Task: estimate the HSE06 + one-dimensional multiphonon theory result for a nearest-neighbor B_Si–Si_N pair in β-trisilicon tetranitride (at the N site with 3 Si neighbors (average distance 1.73 Å), spin moment 0 μB in the +2 charge state and 1 μB in the +1 charge state) (remark: depends on where the coupling is taken; such values missed their lab check badly, and real capture can be far faster).
Answer: σ_p (direct multiphonon, 300 K, q = +1) 1.1e-19 cm², σ_p (direct multiphonon, 150 K, q = +1) 7.3e-21 cm², σ_p (direct multiphonon, 450 K, q = +1) 3.6e-19 cm², direct multiphonon hole capture coefficient at 300 K for the defect in charge state +1 1.2e-12 cm³/s and activation energy of the hole capture cross section near 300 K for charge state +1 0.09 eV